At the DFT-PBEsol level, the (1 1 0) surface of Mg3BN3 [#123] (4.4 Å film) shows an electron affinity of 3.3 eV.
According to DFT-PBEsol, Sr_{Ti}^{0} in Sr2TiTaO6 [#225] (40-atom cell) has a density of states within about 0.4 eV of the Fermi energy of 0.113 states/eV per atom.
According to DFT (LDA), the (0 0 1) surface of ordered K0.5Li0.5CuCl2 [#23] (4.0 Å film) has a valence band maximum below the vacuum level of 5.9 eV.
According to DFT-HSE06, the (001) surface of FrGaS2 [C2/c] (8.2 Å film) has a computed direct band gap of 3.610 eV.
According to vdW-DF3-opt2, Bi substituting for Sn (site 2 of 5) in Sn5Ge8Si [Cm] (1 in 15) (remark: doubtful) has an energy of substitution of 0.9 eV.
At the DFT-PBEsol level, the (110) surface of TiMnIrGe [F-43m] (4.2 Å film) (remark: doubtful) shows an average nearest-neighbor distance of 2.464 Å, a film thickness (nucleus to nucleus) of 2.491 Å and a shortest interatomic contact of 2.418 Å.
According to DFT (LDA), MgPbBr4 [#10] has a m_e* of 0.52 m_e.
At the MACE-MPA-0 (machine-learned potential) level, a neutral Nb-on-Sc antisite in Sc3NbO [Pm-3m] (40-atom cell, from the pure elements) shows a formation energy of 1.1 eV.
At the HISS+SOC level, the (11-20) surface of HgAsP [#160] (8.7 Å film) shows a valence band maximum below the vacuum level of 4.9 eV.
According to SG4, the (11-20) surface of Sr2PdAl [#160] (17.4 Å film) has a WF of 2.8 eV.
At the DFT-HSE06 level, the (11-20) surface of Sc4PtNi3 [#166] (4.5 Å film) shows a WF of 3.2 eV.
At the DFT-HSE06 level, the (110) surface of Y4RuNi3 [P4/mmm] (4.7 Å film) shows a WF of 2.9 eV.
According to DFT-PBEsol, the (11-20) surface of Mg2RuSn [#194] (9.1 Å film) has a density of states within about 0.2 eV of the Fermi energy of 0.522 states/eV per atom.
According to DFT-PBEsol, V_{Zr}^{0} in Hf2ZrIrAu2Al3 [#38] (36-atom cell, from the pure elements) has a formation energy of 3.7 eV.
According to DFT-HSE06, the (100) surface of Rh2Si [Pnma] (5.4 Å film) has a WF of 4.4 eV.
According to r2SCAN+SOC, YScPt2 [Fm-3m] has a heat of formation of -1.2 eV per atom.
At the MACE-MPA-0 (machine-learned potential) level, O_{i}^{0} in Pb2SnS2Se [#6] (24-atom cell, from the pure elements) shows a formation energy of -0.9 eV.
According to DFT (LDA), a sheet of PtSnV2Se8 [C2/m] (1 layer) has a density of states within about 0.2 eV of the Fermi energy of 0.604 states/eV per atom, a spin polarisation near the Fermi level of 79.37 % and a highest spin moment of any atom of 1.278 μB.
According to HISS, the (11-20) surface of CsMnBiCl6 [P312] (13.7 Å film) has a highest spin moment of any atom of 4.632 μB.
According to vdW-DF-cx, the (0 0 1) surface of VSnS4 [#14] (6.2 Å film) has a magnetic moment of 0.2 Bohr magnetons per atom.
When undoped MgSe (zinc blende, F-43m) is measured, the band gap is 4.05 eV (300 K). At the DFT-r2SCAN level, Pt_{Mg} in rock-salt MgSe [#225] (1 in 16) shows a computed max. energy gap near E_F of 0.912 eV and a computed gap between the highest occupied and lowest unoccupied levels of 0.912 eV.
According to DFT-r2SCAN, Sc3Pd2Al2Ga2 [#6] has a cell volume per atom of 18 Å³/atom.
At the HISS level, HfPd9Sn2 [P4/mmm] shows a density of states within about 0.4 eV of the Fermi energy of 0.166 states/eV per atom.
At the DFT-HSE06 level, Al3As2Sb [#186] shows a computed max. energy gap near E_F of 1.418 eV and a computed gap between the highest occupied and lowest unoccupied levels of 1.418 eV.